OsRe<sub>2</sub>C (P-6m2, #187)
functional: PBEsol
net moment: 0.00 μB/atom